Relaxed structures from a DFT study of these cases:
- an S vacancy with added 2 H near the interface of amorphous HfO2 on monolayer WS2
- an S vacancy near the interface of amorphous HfO2 on monolayer WS2

They can include metastable forms and reference structures, such as a clean host or a free molecule. Learned potentials proposed many of the starting structures, and made any amorphous part.

A periodic cell (H10Hf46O96S31W16, charge -1, net moment 1 μB), relaxed in r2SCAN+rVV10:
199
Lattice="12.6808 0 0 0 10.9819 0 0 0 19.6542" pbc="T T T"
S 1.323 1.417 1.499
S 4.489 1.393 1.536
S 7.7 1.414 1.464
S 10.871 1.413 1.522
S 2.943 4.132 1.544
S 9.311 4.147 1.498
S 12.48 4.133 1.523
S 6.119 4.165 1.484
S 1.373 6.866 1.514
S 7.682 6.905 1.495
S 10.88 6.878 1.48
S 2.949 9.602 1.489
S 12.469 9.639 1.48
S 6.092 9.656 1.527
S 9.277 9.66 1.507
S 4.503 6.905 1.556
W 6.13 0.541 3.046
W 7.707 3.245 3.036
W 9.279 5.987 3.046
W 10.883 8.715 3.03
W 2.866 0.448 3.068
W 9.264 0.507 3.057
W 12.447 0.476 3.071
W 1.366 3.204 3.11
W 4.587 3.23 3.056
W 10.88 3.244 3.084
W 2.944 5.953 3.104
W 6.118 5.978 3.073
W 12.463 5.971 3.071
W 1.364 8.702 3.059
W 4.514 8.743 3.1
W 7.674 8.733 3.061
H 5.227 1.808 4.076
H 3.773 1.005 4.378
S 1.325 1.367 4.648
S 7.68 1.432 4.632
S 10.84 1.396 4.636
S 6.138 4.141 4.634
S 9.275 4.164 4.621
S 1.36 6.881 4.649
S 4.54 6.892 4.648
S 7.699 6.908 4.623
S 10.854 6.894 4.598
S 2.918 9.628 4.649
S 9.285 9.622 4.574
S 12.455 9.607 4.601
S 6.093 9.712 4.642
S 3.006 4.082 4.661
S 12.462 4.157 4.651
H 8.978 10.116 6.676
H 11.295 7.444 6.909
O 2.48 2.05 7.247
H 8.974 3.411 7.151
O 11.882 10.671 7.289
O 12.032 2.587 7.365
H 6.272 5.437 7.408
O 12.134 7.519 7.383
O 9.127 10.776 7.365
Hf 10.696 1.202 7.531
O 1.57 4.767 7.624
O 6.679 6.306 7.563
O 3.623 6.623 7.638
O 5.312 3.879 7.797
O 4.289 9.79 7.836
O 8.909 2.827 7.928
O 1.889 9.777 7.987
Hf 3.082 0.522 8.325
O 5.153 1.095 8.261
Hf 3.575 4.729 8.262
Hf 1.024 2.857 8.35
O 10.997 4.988 8.362
Hf 12.635 9.292 8.42
O 7.544 8.969 8.492
Hf 0.087 5.825 8.575
Hf 6.573 2.596 8.658
Hf 3.239 8.216 8.651
Hf 5.962 10.207 8.851
O 1.284 7.507 9.084
O 7.479 0.679 9.257
O 1.024 1.115 9.31
Hf 7.179 7.034 9.27
O 10.433 0.733 9.439
O 9.094 6.434 9.434
O 10.686 8.85 9.429
Hf 9.079 10.059 9.41
O 2.969 3.204 9.59
O 7.448 4.42 9.571
Hf 9.582 4.402 9.619
O 5.277 8.08 9.59
O 0.588 4.263 9.927
O 3.678 5.566 10.153
O 3.153 0.188 10.332
O 0.429 9.701 10.377
O 5.93 2.545 10.527
O 12.161 6.548 10.455
O 11.103 3.197 10.59
O 3.043 8.295 10.787
O 5.772 10.57 10.787
O 8.42 8.54 10.864
O 8.538 2.66 11.014
Hf 10.19 7.356 10.954
O 6.485 6.231 11.115
Hf 1.152 0.528 11.202
Hf 0.862 7.929 11.193
Hf 10.29 1.572 11.323
Hf 4.6 6.963 11.318
O 8.856 10.931 11.324
Hf 7.083 1.071 11.433
Hf 2.907 4.014 11.438
O 10.23 5.34 11.395
Hf 6.823 4.168 11.565
Hf 12.175 4.682 11.645
Hf 4.02 10.184 11.864
O 1.492 5.465 11.974
O 1.771 2.314 12.1
O 11.619 8.265 12.144
O 12.024 0.768 12.208
O 4.856 4.279 12.276
O 5.23 8.605 12.497
O 2.061 10.253 12.507
Hf 8.242 9.301 12.774
O 6.838 2.447 13.047
O 8.179 4.688 13.043
O 9.264 7.399 13.004
O 4.527 0.628 13.062
O 1.496 7.9 13.054
O 3.742 6.568 13.162
O 7.122 10.887 13.195
O 9.79 1.708 13.306
O 12.292 3.593 13.379
O 9.938 9.839 13.534
O 2.767 4.043 13.685
O 12.179 6.165 13.666
Hf 1.778 6.088 14.007
Hf 11.043 7.951 14.079
Hf 11.163 0.374 14.151
Hf 1.317 2.611 14.151
O 6.011 5.969 14.2
Hf 8.521 3.029 14.296
Hf 8.045 6.296 14.406
Hf 5.023 7.768 14.351
O 7.18 8.327 14.411
Hf 1.597 9.466 14.4
Hf 5.886 0.901 14.464
Hf 4.626 4.487 14.453
O 12.239 9.599 14.566
O 1.705 0.559 14.678
O 3.551 9.112 14.853
O 4.775 2.521 15.136
O 9.986 6.18 15.148
Hf 11.554 4.793 15.186
O 0.931 4.579 15.337
O 12.429 1.777 15.356
O 1.36 7.548 15.397
O 10.174 3.284 15.471
O 7.8 4.542 15.521
O 3.426 5.838 15.491
O 7.512 1.803 15.553
O 5.701 10.305 15.678
O 10.169 0.552 15.822
O 9.911 8.721 15.889
O 2.256 2.614 16.117
O 11.976 6.571 16.419
O 5.238 7.806 16.378
O 7.847 6.938 16.486
O 5.284 4.521 16.601
Hf 7.077 8.898 16.617
Hf 1.275 0.74 16.728
O 1.636 9.69 16.658
Hf 3.894 9.529 16.865
Hf 11.21 2.107 17.051
Hf 4.227 2.486 17.106
Hf 10.158 7.126 17.126
O 11.816 4.108 17.17
O 8.069 10.539 17.165
O 3.338 0.551 17.301
Hf 1.22 4.005 17.308
Hf 7.197 5.082 17.346
Hf 0.819 7.749 17.265
O 12.062 0.139 17.412
Hf 10.247 10.198 17.373
Hf 7.734 1.566 17.528
Hf 3.801 6.01 17.464
O 3.057 7.931 17.809
O 5.789 1.598 17.924
O 1.618 5.944 17.858
O 11.587 8.481 17.945
O 0.535 2.232 18.016
O 7.84 3.449 18.142
O 3.242 4.022 18.054
O 9.74 1.281 18.203
O 9.157 5.677 18.243
O 5.645 9.435 18.154
O 8.929 8.523 18.26
O 5.667 6.089 18.52
H 5.839 10.268 18.609
H 9.525 4.914 18.706
H 5.818 6.803 19.152
H 8.807 8.376 19.205

A periodic cell (H10Hf46O96S31W16, charge -1, net moment 1 μB), relaxed in r2SCAN+rVV10:
199
Lattice="12.6808 0 0 0 10.9819 0 0 0 19.6542" pbc="T T T"
S 1.26 1.431 1.507
S 4.429 1.406 1.538
S 7.643 1.428 1.474
S 10.81 1.428 1.536
S 2.879 4.144 1.545
S 12.417 4.145 1.534
S 6.063 4.177 1.487
S 9.252 4.16 1.511
S 1.309 6.879 1.517
S 7.625 6.92 1.501
S 10.819 6.891 1.49
S 2.886 9.615 1.49
S 6.032 9.672 1.532
S 9.216 9.676 1.516
S 12.405 9.655 1.488
S 4.443 6.917 1.553
W 7.646 3.259 3.046
W 10.821 8.729 3.039
W 2.807 0.46 3.071
W 9.203 0.521 3.07
W 12.387 0.489 3.081
W 6.068 0.555 3.052
W 1.306 3.217 3.117
W 4.528 3.245 3.056
W 10.819 3.258 3.099
W 2.884 5.966 3.104
W 6.057 5.992 3.075
W 9.218 6.001 3.057
W 12.402 5.984 3.079
W 1.303 8.716 3.062
W 7.612 8.748 3.067
W 4.452 8.755 3.099
H 5.163 1.83 4.078
H 3.722 1.007 4.378
S 7.616 1.446 4.642
S 10.781 1.407 4.65
S 6.074 4.157 4.638
S 9.213 4.179 4.633
S 4.478 6.906 4.648
S 7.635 6.923 4.628
S 10.795 6.909 4.609
S 9.222 9.634 4.582
S 12.396 9.618 4.608
S 6.029 9.725 4.645
S 1.271 1.38 4.656
S 2.949 4.097 4.663
S 12.404 4.172 4.662
S 1.303 6.894 4.652
S 2.859 9.639 4.651
H 8.964 10.114 6.685
H 11.28 7.435 6.923
H 8.966 3.403 7.162
O 2.472 2.039 7.252
O 11.876 10.666 7.301
O 12.025 2.58 7.372
H 6.266 5.424 7.423
O 12.122 7.51 7.391
O 9.121 10.769 7.377
Hf 10.688 1.196 7.542
O 1.564 4.759 7.633
O 6.673 6.294 7.575
O 3.617 6.614 7.65
O 5.305 3.87 7.807
O 4.281 9.782 7.844
O 8.902 2.818 7.938
O 1.881 9.769 7.996
Hf 3.074 0.514 8.333
O 5.146 1.086 8.271
Hf 3.569 4.721 8.274
Hf 1.018 2.849 8.357
O 10.988 4.98 8.37
Hf 12.627 9.283 8.427
O 7.537 8.96 8.501
Hf 0.079 5.816 8.583
Hf 6.566 2.587 8.668
Hf 3.231 8.21 8.659
Hf 5.954 10.198 8.861
O 1.276 7.499 9.091
O 7.472 0.67 9.268
O 1.018 1.108 9.319
Hf 7.173 7.026 9.28
O 9.088 6.426 9.444
O 10.68 8.841 9.438
Hf 9.072 10.051 9.42
O 10.425 0.725 9.45
O 2.961 3.195 9.599
O 7.442 4.41 9.582
Hf 9.576 4.393 9.628
O 5.271 8.073 9.599
O 0.577 4.254 9.932
O 3.675 5.554 10.166
O 3.146 0.179 10.341
O 0.422 9.694 10.384
O 5.923 2.535 10.537
O 12.156 6.539 10.465
O 11.096 3.188 10.6
O 3.035 8.286 10.794
O 5.765 10.561 10.797
O 8.414 8.53 10.873
O 8.531 2.65 11.025
Hf 10.184 7.346 10.963
O 6.479 6.222 11.124
Hf 1.145 0.519 11.21
Hf 0.855 7.923 11.201
Hf 10.283 1.563 11.333
Hf 4.594 6.956 11.325
O 8.85 10.921 11.334
Hf 7.077 1.062 11.443
Hf 2.906 4.001 11.45
O 10.225 5.332 11.404
Hf 6.818 4.159 11.575
Hf 12.17 4.672 11.654
Hf 4.013 10.176 11.875
O 1.489 5.448 11.983
O 1.767 2.304 12.11
O 12.018 0.759 12.218
O 11.613 8.257 12.153
O 4.853 4.264 12.289
O 5.222 8.596 12.507
O 2.053 10.241 12.514
Hf 8.236 9.292 12.784
O 9.259 7.389 13.013
O 4.52 0.62 13.072
O 6.834 2.436 13.058
O 8.175 4.677 13.053
O 1.491 7.888 13.061
O 3.737 6.556 13.168
O 7.115 10.876 13.204
O 9.784 1.697 13.317
O 12.287 3.582 13.388
O 9.932 9.829 13.544
O 2.764 4.031 13.696
O 12.174 6.154 13.672
Hf 1.774 6.077 14.015
Hf 11.039 7.94 14.089
Hf 11.158 0.363 14.16
Hf 1.312 2.6 14.16
O 6.007 5.957 14.208
Hf 8.516 3.019 14.307
Hf 8.04 6.286 14.415
Hf 5.016 7.755 14.359
O 7.175 8.317 14.419
Hf 1.592 9.454 14.408
Hf 5.881 0.891 14.474
Hf 4.623 4.475 14.463
O 12.234 9.588 14.575
O 1.7 0.549 14.687
O 3.546 9.103 14.86
O 4.771 2.51 15.148
Hf 11.549 4.783 15.193
O 9.981 6.17 15.157
O 0.927 4.569 15.345
O 12.425 1.766 15.365
O 1.357 7.537 15.404
O 10.17 3.273 15.48
O 7.795 4.532 15.531
O 3.423 5.829 15.499
O 7.508 1.792 15.564
O 5.696 10.296 15.688
O 10.165 0.541 15.831
O 9.908 8.711 15.899
O 2.252 2.603 16.126
O 11.972 6.562 16.425
O 5.233 7.796 16.384
O 7.842 6.929 16.496
O 5.279 4.511 16.612
Hf 7.072 8.888 16.623
Hf 1.27 0.73 16.736
O 1.631 9.679 16.665
Hf 3.889 9.518 16.872
Hf 11.206 2.097 17.06
Hf 4.221 2.474 17.117
Hf 10.156 7.115 17.135
O 11.812 4.099 17.178
O 8.064 10.528 17.176
O 3.333 0.54 17.31
Hf 1.215 3.994 17.316
Hf 0.816 7.738 17.273
O 12.058 0.129 17.422
Hf 7.192 5.072 17.355
Hf 10.243 10.187 17.383
Hf 7.729 1.555 17.539
Hf 3.796 6 17.473
O 3.052 7.921 17.817
O 5.784 1.587 17.935
O 1.614 5.934 17.866
O 0.529 2.222 18.024
O 11.586 8.47 17.953
O 3.238 4.011 18.063
O 9.735 1.271 18.212
O 7.832 3.439 18.152
O 5.642 9.421 18.162
O 9.153 5.666 18.25
O 8.931 8.512 18.272
O 5.661 6.083 18.53
H 5.836 10.252 18.619
H 9.52 4.902 18.711
H 5.814 6.802 19.155
H 8.81 8.36 19.215

A periodic cell (H10Hf46O96S31W16), relaxed in r2SCAN+rVV10:
199
Lattice="12.6808 0 0 0 10.9819 0 0 0 19.6542" pbc="T T T"
S 1.341 1.413 1.497
S 7.703 1.399 1.479
S 10.883 1.404 1.517
S 9.323 4.145 1.5
S 12.503 4.128 1.525
S 6.104 4.157 1.514
S 1.402 6.853 1.529
S 7.686 6.905 1.514
S 10.897 6.87 1.486
S 2.972 9.596 1.502
S 12.489 9.625 1.481
S 9.289 9.652 1.516
S 4.508 1.392 1.551
S 2.992 4.12 1.577
S 4.523 6.903 1.583
S 6.107 9.678 1.557
W 7.725 3.238 3.047
W 10.9 8.708 3.035
W 2.876 0.45 3.068
W 9.284 0.5 3.067
W 12.462 0.467 3.066
W 6.149 0.584 3.079
W 1.384 3.193 3.116
W 4.627 3.191 3.104
W 10.897 3.235 3.082
W 2.969 5.95 3.133
W 6.132 5.978 3.105
W 9.293 5.984 3.053
W 12.482 5.962 3.077
W 1.381 8.696 3.068
W 4.529 8.745 3.124
W 7.693 8.737 3.08
H 5.295 1.799 4.17
H 3.74 1.018 4.405
S 7.724 1.445 4.649
S 10.865 1.391 4.633
S 9.302 4.16 4.625
S 7.724 6.909 4.641
S 10.872 6.887 4.603
S 9.313 9.618 4.588
S 12.47 9.603 4.606
S 1.33 1.359 4.651
S 3.019 4.067 4.677
S 6.176 4.135 4.659
S 12.476 4.147 4.654
S 1.371 6.877 4.664
S 4.558 6.896 4.683
S 2.926 9.633 4.66
S 6.112 9.725 4.654
H 8.989 10.103 6.703
H 11.187 7.432 7.027
O 2.445 2.033 7.235
H 8.973 3.411 7.174
O 12.013 2.576 7.347
O 11.839 10.652 7.281
H 6.248 5.427 7.44
O 12.076 7.509 7.394
O 9.089 10.794 7.367
Hf 10.675 1.196 7.568
O 1.546 4.761 7.619
O 6.661 6.301 7.558
O 3.594 6.621 7.63
O 5.283 3.877 7.789
O 4.26 9.785 7.833
O 8.895 2.812 7.936
O 1.857 9.77 7.981
Hf 3.05 0.514 8.33
O 5.123 1.09 8.26
Hf 3.549 4.729 8.273
Hf 0.999 2.85 8.351
O 10.965 4.979 8.363
Hf 12.604 9.284 8.427
O 7.515 8.969 8.492
Hf 0.058 5.815 8.583
Hf 6.54 2.591 8.67
Hf 3.209 8.211 8.654
Hf 5.93 10.203 8.86
O 1.252 7.503 9.078
O 7.449 0.678 9.265
O 0.989 1.109 9.309
Hf 7.151 7.034 9.274
O 9.064 6.429 9.438
O 10.65 8.844 9.429
Hf 9.046 10.056 9.425
O 10.42 0.717 9.463
O 2.938 3.196 9.585
O 7.419 4.41 9.572
Hf 9.553 4.398 9.63
O 5.246 8.076 9.591
O 0.557 4.256 9.925
O 3.647 5.561 10.156
O 3.118 0.18 10.334
O 0.396 9.695 10.38
O 5.894 2.542 10.533
O 12.132 6.542 10.459
O 11.073 3.19 10.596
O 3.01 8.286 10.789
O 5.74 10.568 10.793
O 8.388 8.537 10.867
O 8.506 2.657 11.025
Hf 10.159 7.35 10.961
O 6.454 6.227 11.114
Hf 1.116 0.522 11.207
Hf 0.833 7.923 11.197
Hf 10.259 1.57 11.342
Hf 4.569 6.958 11.325
O 8.824 10.928 11.334
Hf 7.05 1.069 11.444
Hf 2.876 4.003 11.442
O 10.2 5.335 11.401
Hf 6.791 4.166 11.57
Hf 12.145 4.675 11.652
Hf 3.987 10.18 11.87
O 1.464 5.454 11.975
O 1.738 2.309 12.101
O 11.588 8.261 12.149
O 11.994 0.761 12.223
O 4.824 4.279 12.28
O 5.197 8.6 12.501
O 2.027 10.248 12.511
Hf 8.211 9.298 12.781
O 9.231 7.395 13.009
O 4.492 0.625 13.066
O 6.803 2.445 13.054
O 8.145 4.686 13.05
O 1.463 7.893 13.058
O 3.711 6.563 13.171
O 7.089 10.883 13.202
O 9.758 1.702 13.322
O 12.258 3.584 13.385
O 9.907 9.833 13.544
O 2.736 4.034 13.688
O 12.147 6.155 13.664
Hf 1.747 6.08 14.009
Hf 11.014 7.944 14.083
Hf 11.133 0.365 14.165
Hf 1.285 2.603 14.157
O 5.979 5.964 14.212
Hf 8.489 3.028 14.3
Hf 8.012 6.293 14.412
Hf 4.992 7.764 14.356
O 7.148 8.325 14.417
Hf 1.567 9.46 14.404
Hf 5.851 0.898 14.468
Hf 4.594 4.479 14.456
O 12.207 9.589 14.582
O 1.672 0.553 14.687
O 3.522 9.112 14.86
O 4.745 2.518 15.148
Hf 11.522 4.788 15.187
O 9.952 6.176 15.152
O 0.899 4.572 15.339
O 12.399 1.771 15.369
O 1.341 7.541 15.401
O 10.141 3.28 15.482
O 7.77 4.537 15.533
O 3.392 5.822 15.499
O 7.479 1.8 15.555
O 5.672 10.307 15.693
O 10.136 0.549 15.837
O 9.867 8.723 15.904
O 2.227 2.608 16.126
O 11.943 6.578 16.408
O 5.209 7.805 16.386
O 7.812 6.937 16.496
O 5.25 4.513 16.623
Hf 7.05 8.901 16.613
Hf 1.243 0.735 16.736
O 1.606 9.684 16.666
Hf 3.863 9.522 16.871
Hf 11.179 2.106 17.059
Hf 4.195 2.479 17.115
Hf 10.125 7.121 17.126
O 11.784 4.11 17.179
O 8.035 10.539 17.198
O 3.305 0.546 17.319
Hf 1.187 4 17.31
Hf 7.159 5.082 17.35
Hf 0.787 7.744 17.263
O 12.028 0.137 17.432
Hf 10.215 10.193 17.383
Hf 7.705 1.571 17.523
Hf 3.766 6.001 17.466
O 3.03 7.925 17.825
O 5.761 1.59 17.941
O 1.582 5.94 17.868
O 0.505 2.231 18.03
O 11.556 8.472 17.957
O 3.208 4.014 18.074
O 9.704 1.295 18.22
O 7.787 3.453 18.173
O 5.619 9.43 18.171
O 9.129 5.673 18.255
O 8.9 8.514 18.277
O 5.633 6.11 18.541
H 5.817 10.287 18.577
H 9.505 4.883 18.66
H 5.79 6.93 19.026
H 8.773 8.33 19.213

A periodic cell (H10Hf46O96S31W16, charge +1, net moment 1 μB), relaxed in r2SCAN+rVV10:
199
Lattice="12.6808 0 0 0 10.9819 0 0 0 19.6542" pbc="T T T"
S 4.473 1.344 1.532
S 7.655 1.322 1.469
S 10.846 1.332 1.547
S 9.225 4.048 1.524
S 2.854 4.116 1.515
S 6.041 4.084 1.48
S 12.401 4.082 1.522
S 4.457 6.832 1.54
S 7.645 6.806 1.498
S 10.826 6.816 1.499
S 1.313 6.859 1.528
S 6.077 9.531 1.502
S 9.256 9.585 1.528
S 12.437 9.593 1.515
S 1.344 1.327 1.555
S 2.913 9.629 1.555
W 6.083 0.347 3.03
W 4.413 3.215 3.045
W 9.22 0.425 3.078
W 12.427 0.413 3.113
W 7.598 3.135 3.06
W 1.296 3.179 3.104
W 10.82 3.168 3.098
W 2.881 5.929 3.107
W 6.057 5.9 3.073
W 9.225 5.898 3.06
W 12.411 5.919 3.081
W 4.49 8.649 3.095
W 7.652 8.629 3.071
W 1.325 8.681 3.099
W 10.849 8.65 3.062
W 2.949 0.48 3.158
H 4.636 0.456 4.094
H 3.766 1.908 4.132
S 7.58 1.313 4.629
S 6.011 4.041 4.621
S 9.193 4.068 4.629
S 7.652 6.803 4.633
S 10.803 6.816 4.619
S 9.249 9.543 4.601
S 12.414 9.555 4.65
S 1.316 1.349 4.687
S 10.797 1.332 4.654
S 2.881 4.102 4.672
S 12.394 4.103 4.662
S 1.305 6.845 4.666
S 4.493 6.826 4.659
S 6.087 9.547 4.652
S 2.925 9.594 4.683
H 9.042 10.105 6.721
H 11.156 7.438 7.125
O 2.473 2.036 7.209
H 9.027 3.425 7.182
O 12.057 2.58 7.315
O 11.874 10.663 7.27
O 12.081 7.52 7.389
O 9.13 10.815 7.365
H 6.284 5.443 7.45
O 6.696 6.321 7.55
Hf 10.714 1.209 7.59
O 1.584 4.777 7.605
O 3.625 6.644 7.613
O 5.316 3.898 7.781
O 4.295 9.804 7.823
O 8.941 2.816 7.936
O 1.891 9.787 7.964
Hf 3.084 0.531 8.33
O 5.155 1.108 8.256
Hf 1.034 2.866 8.34
Hf 3.586 4.753 8.279
O 10.998 4.99 8.351
Hf 12.636 9.295 8.427
O 7.55 8.989 8.484
Hf 0.091 5.828 8.58
Hf 3.244 8.23 8.649
Hf 6.572 2.607 8.674
Hf 5.963 10.221 8.863
O 1.283 7.523 9.061
O 7.484 0.696 9.262
O 1.024 1.127 9.301
Hf 7.188 7.054 9.273
O 9.101 6.446 9.433
O 10.683 8.857 9.42
Hf 9.079 10.071 9.431
O 10.468 0.721 9.477
O 2.97 3.211 9.572
O 7.455 4.424 9.564
Hf 9.589 4.414 9.629
O 5.28 8.097 9.586
O 0.588 4.27 9.911
O 3.684 5.578 10.153
O 3.151 0.193 10.33
O 0.432 9.711 10.373
O 5.926 2.561 10.533
O 12.17 6.557 10.454
O 11.11 3.204 10.59
O 3.043 8.299 10.783
O 5.774 10.588 10.794
O 8.422 8.553 10.863
O 8.541 2.676 11.026
Hf 10.195 7.365 10.959
O 6.49 6.245 11.107
Hf 1.148 0.539 11.203
Hf 0.87 7.939 11.193
Hf 10.294 1.589 11.35
Hf 4.604 6.977 11.325
O 8.858 10.947 11.335
Hf 7.084 1.088 11.445
Hf 2.916 4.013 11.44
O 10.238 5.35 11.397
Hf 6.83 4.186 11.568
Hf 12.184 4.687 11.649
Hf 4.021 10.2 11.871
O 1.504 5.464 11.967
O 1.774 2.325 12.095
O 11.624 8.278 12.144
O 12.031 0.779 12.226
O 4.862 4.301 12.278
O 5.232 8.618 12.498
O 2.06 10.266 12.507
Hf 8.25 9.318 12.779
O 9.268 7.414 13.005
O 4.527 0.651 13.061
O 6.84 2.465 13.054
O 8.181 4.706 13.051
O 1.497 7.909 13.053
O 3.75 6.581 13.172
O 7.125 10.901 13.201
O 9.795 1.719 13.326
O 12.295 3.597 13.382
O 9.945 9.852 13.545
O 2.776 4.048 13.683
O 12.185 6.17 13.66
Hf 1.784 6.095 14.004
Hf 11.053 7.961 14.077
Hf 11.171 0.382 14.166
Hf 1.325 2.618 14.154
O 6.016 5.983 14.217
Hf 8.528 3.048 14.301
Hf 8.051 6.312 14.411
Hf 5.03 7.784 14.354
O 7.187 8.347 14.416
Hf 1.603 9.477 14.4
Hf 5.887 0.92 14.462
Hf 4.633 4.497 14.452
O 12.245 9.606 14.583
O 1.712 0.57 14.688
O 3.559 9.13 14.854
O 4.787 2.539 15.152
Hf 11.561 4.804 15.184
O 9.991 6.196 15.15
O 0.937 4.586 15.335
O 12.442 1.789 15.375
O 1.384 7.555 15.399
O 10.179 3.298 15.486
O 7.812 4.558 15.537
O 3.427 5.832 15.5
O 7.516 1.821 15.555
O 5.71 10.327 15.685
O 10.177 0.57 15.843
O 9.909 8.744 15.906
O 2.271 2.626 16.128
O 11.984 6.592 16.408
O 5.246 7.826 16.389
O 7.85 6.961 16.499
O 5.289 4.533 16.634
Hf 7.089 8.929 16.599
Hf 1.283 0.752 16.737
O 1.645 9.7 16.666
Hf 3.896 9.54 16.864
Hf 11.22 2.124 17.061
Hf 4.237 2.495 17.117
Hf 10.164 7.136 17.121
O 11.828 4.126 17.181
O 8.077 10.559 17.204
O 3.345 0.563 17.324
Hf 1.229 4.017 17.305
Hf 7.194 5.105 17.348
Hf 0.826 7.758 17.258
O 12.069 0.157 17.444
Hf 10.257 10.208 17.38
Hf 7.748 1.595 17.519
Hf 3.806 6.019 17.462
O 3.073 7.946 17.837
O 1.625 5.955 17.876
O 5.803 1.596 17.954
O 0.554 2.251 18.043
O 11.6 8.484 17.964
O 3.253 4.029 18.086
O 9.742 1.323 18.229
O 7.813 3.475 18.183
O 5.654 9.488 18.163
O 9.174 5.689 18.263
O 8.947 8.53 18.281
O 5.674 6.156 18.549
H 5.844 10.386 18.482
H 9.553 4.875 18.613
H 5.835 7.031 18.924
H 8.832 8.321 19.212
